DFT results

r2SCAN meta-GGA gives FeAs2 (iron arsenide) in I4/mcm, No. 140 a D(E) averaged from about 0.2 eV below to about 0.2 eV above E_F of 0.622 states/eV per atom.